DFT results

When rhombohedral KSnS<sub>2</sub> in #166 is calculated with RPA@r²SCAN, the formation energy is -0.87 eV/atom.